Computed values

We ran WC on orthorhombic tungsten semicarbide and found that its density of states within about 0.4 eV of the Fermi energy is 0.475 states/eV per atom. When Mo3Al8 (C2/m) (-2% uniaxial strain along [010]) is calculated with GGA-PBEsol, the density of states within about 0.4 eV of the Fermi energy is 0.219 states/eV per atom, the strain energy is 3.749 meV/atom and the longitudinal stress in uniaxial tension (+) or compression (−) is -4.044 GPa. We ran TPSS on In5AlAs6 (Immm) (on the lattice of In5AlSb6) and found that its density of states within about 0.4 eV of the Fermi energy is 0.464 states/eV per atom. We ran r²SCAN on Ta5WC6 (C2/m) and found that its density of states within about 0.4 eV of the Fermi energy is 0.330 states/eV per atom. When W3NbSSe7 (P3m1, No. 156) is calculated with GGA-PBE (remark: doubtful), the density of states within about 0.4 eV of the Fermi energy is 0.211 states/eV per atom. We ran PW91 on NbZrCN (P4mm, No. 99) (+3% [001] uniaxial strain) and found that its density of states within about 0.4 eV of the Fermi energy is 0.394 states/eV per atom. We ran rev-vdW-DF2 on Ga6SbBi5 (Cm, No. 8) (-4.5% [010] uniaxial strain) and found that its density of states within about 0.4 eV of the Fermi energy is 0.112 states/eV per atom. When Ba2FeTeO6 (I4/mmm) is calculated with BLYP+U, the density of states within about 0.4 eV of the Fermi energy is 0.063 states/eV per atom, the electron spin polarization in an energy window around EF is -33.54 % and the maximum local spin moment is 4.005 μB. When Co6ZrSiGe5 (P6mm) is calculated with SCAN, the density of states within about 0.4 eV of the Fermi energy is 0.508 states/eV per atom. We ran optB86b-vdW on NbRu4CrN6 (P-3m1, No. 164) and found that its density of states within about 0.4 eV of the Fermi energy is 0.629 states/eV per atom, its electron spin polarization in an energy window around EF is 23.23 % and its maximum local spin moment is 1.910 μB. We ran PW91 on SnBi2Au2Sb (Pmm2, No. 25) and found that its density of states within about 0.4 eV of the Fermi energy is 0.352 states/eV per atom. When BaSrPt10 (P6/mmm) (+2% biaxial strain in the (0001) plane) is calculated with LAK, the density of states within about 0.4 eV of the Fermi energy is 0.729 states/eV per atom, the strain energy is 8.054 meV/atom and the mean in-plane stress σ∥ (positive = tensile) is 3.158 GPa.